Calculated properties

crystal	space group	case	method	remark	⁷⁵As isotropic hfcc [MHz]	axial hyperfine interaction parameter b for ⁷⁵As (where A∥ = a + 2b) [MHz]
monoclinic HfO2	P21/c	As on O's site, charge 0, spin 1/2, on the O site with 3 Hf at a mean 2.08 Å, about C1 symmetry, nucleus: As with 4 Hf at 2.46 to 2.79 Å and 3 O at 2.59 to 2.79 Å, part of the defect and with the most spin	DD-PBE0 on HSE06 geometries	this charge is never the stable one; the isotropic part lacks core polarization	18.9	227